* Ca2MnN3 [P-1]: r²SCAN energy above hull 0.0 meV/atom, cohesive energy 4.61 eV/atom, density 3.66 g/cm³
* LaC [C2/m]: r2SCAN+rVV10 absorption of a small sphere in water (400 to 700 nm) 34 μm²/μm³, absorption of a small sphere in water (700 to 1350 nm) 8.6 μm²/μm³
* Mn4(P4O13)(PO4)(P2O7) [P-1]: r2SCAN+U gap slope with pressure -8.1 meV/GPa, calculated gap slope with log volume 0.57 eV, calculated least direct gap slope with log volume 0.63 eV, log moment slope with log volume 0.14, hydrostatic bulk modulus 70.6 GPa
* Na3TmCl6 [R-3]: r2SCAN+rVV10 mean electron effective mass 4.90 m_e